ordered CdS0.2Se0.2Te0.6(010) (Cm, monoclinic) (thickness t = 8.9 Å) was studied in HSE06 hybrid DFT, where its surface energy equals 0.24 J/m². The (110) surface of Co4PtAl5 (P4/mmm) (4.0 Å film) was studied in PET-OMat-S (machine-learned potential), where its surface energy equals 1.96 J/m². La2PtSn2(010) (C2/m, monoclinic) (thickness t = 9.3 Å) was studied in GGA-PBEsol, where its surface energy equals 1.21 J/m². Within GGA-PBEsol, Nb2PtGa3(10-10) (P63/mmc, hexagonal) (thickness t = 8.9 Å) is found to have a surface energy of 1.83 J/m². Within GGA-PBEsol, the (110) surface of Ti5Fe4Rh (P4/mmm) (6.2 Å film) is found to have a surface energy of 2.63 J/m². Within HSE06 hybrid DFT, SrMgPd2(11-20) (R-3m, rhombohedral) (thickness t = 6.8 Å) (remark: doubtful: it includes the strain energy of another functional's geometry) is found to have a surface energy of 0.86 J/m². Within HSE12s, Ta5W4Al(110) (P4/mmm, tetragonal) (thickness t = 4.6 Å) (remark: doubtful: it includes the strain energy of another functional's geometry) is found to have a surface energy of 3.00 J/m². Within r2SCAN+D3(BJ), In2Ga2BAs5(100) (I-4m2, tetragonal) (thickness t = 7.9 Å) is found to have a surface energy of 0.71 J/m². Co4CuGa5(110) (P4/mmm, tetragonal) (thickness t = 8.0 Å) was studied in GGA-PBEsol, where its surface energy equals 1.53 J/m². Within r2SCAN+D3(BJ), the (001) surface of PtPd2Cu (Cmcm) (5.7 Å film) is found to have a surface energy of 2.27 J/m². AgCo2NiF8(100) (Cmmm, orthorhombic) (thickness t = 9.9 Å) was studied in HSEsol (remark: not the ground state; doubtful: it includes the strain energy of another functional's geometry), where its surface energy equals 0.58 J/m². Rb2RuCl4Br2(100) (I4/mmm, tetragonal) (thickness t = 3.6 Å) was studied in r2SCAN+SOC (remark: doubtful: the reference from which the result counts may be unsound), where its surface energy equals 0.13 J/m². The (001) surface of HfTi4C2N3 (C2/m) (14.5 Å film) was studied in PET-OMAD-S (machine-learned potential), where its surface energy equals 2.76 J/m². Within PET-OMat-S (machine-learned potential), the (010) surface of ZnWO4 (P21/c) (4.7 Å film) is found to have a surface energy of 0.37 J/m². Within r2SCAN meta-GGA, Fe4Co(010) (Fmmm, orthorhombic) (thickness t = 5.9 Å) is found to have a surface energy of 2.57 J/m². Within rev-vdW-DF2, La2Cu2O5(100) (Pbam, orthorhombic) (thickness t = 10.8 Å) (remark: doubtful: it includes the strain energy of another functional's geometry) is found to have a surface energy of 1.66 J/m². PtSeTe(010) (P21/m, monoclinic) (thickness t = 5.9 Å) was studied in AM05 (remark: doubtful: it includes the strain energy of another functional's geometry), where its surface energy equals 0.84 J/m². The (11-20) surface of PdTe (R3m) (5.5 Å film) was studied in GGA-PBEsol, where its surface energy equals 0.58 J/m². Experiment gives GaP (zinc-blende, F-43m) a surface energy of 1.9 J/m² ((110) face). Within rSCAN, rock-salt GaP(001) (thickness t = 5.1 Å) (remark: doubtful: it includes the strain energy of another functional's geometry) is found to have a surface energy of 0.43 J/m². PdAsO4(110) (I41md, tetragonal) (thickness t = 4.6 Å) was studied in SevenNet-0 (machine-learned potential), where its surface energy equals 0.31 J/m². Within PET-MAD-S 1.6 (machine-learned potential), Pd2AsTe(010) (P21/c, monoclinic) (thickness t = 12.9 Å) is found to have a surface energy of 0.62 J/m². Within HSEsol, the (100) surface of Pd8Cu2In (C2/m) (13.2 Å film) (remark: doubtful: it includes the strain energy of another functional's geometry) is found to have a surface energy of 1.78 J/m². LuAgTe2(001) (P-421m, tetragonal) (thickness t = 9.2 Å) was studied in AM05 (remark: doubtful: it includes the strain energy of another functional's geometry), where its surface energy equals 0.31 J/m². Within r2SCAN meta-GGA, BaMgAgGe2(100) (I-4m2, tetragonal) (thickness t = 4.5 Å) is found to have a surface energy of 0.83 J/m². BaSrSbI(11-20) (R3m, rhombohedral) (thickness t = 9.8 Å) was studied in SevenNet-0 (machine-learned potential), where its surface energy equals 0.39 J/m². The (100) surface of InNiO3 (Pnma) (10.6 Å film) was studied in GGA-PBEsol (remark: doubtful), where its surface energy equals 1.33 J/m². The (100) surface of Cd2HgS3 (Cmc21) (6.2 Å film) was studied in PET-OMAD-S (machine-learned potential), where its surface energy equals 0.40 J/m². Within r2SCAN meta-GGA, SrCaAg(010) (C2/m, monoclinic) (thickness t = 8.7 Å) is found to have a surface energy of 0.57 J/m². Within HSE06 hybrid DFT, CaLaAgSe3(010) (P21/m, monoclinic) (thickness t = 8.3 Å) is found to have a surface energy of 0.48 J/m². SrTaIr2Al(100) (I-4m2, tetragonal) (thickness t = 4.2 Å) was studied in vdW-DF-cx (remark: doubtful: it includes the strain energy of another functional's geometry), where its surface energy equals 1.89 J/m². Within LAK, CdGaNO(110) (Pca21, orthorhombic) (thickness t = 8.9 Å) (remark: doubtful: it includes the strain energy of another functional's geometry) is found to have a surface energy of 1.64 J/m². Within GGA-PBEsol, BaMgO2(010) (Pnma, orthorhombic) (thickness t = 6.9 Å) (remark: doubtful: the cells may differ in a second way, such as a distortion that only some of them made, so their differences needn't come from the stated change) is found to have a surface energy of 0.78 J/m².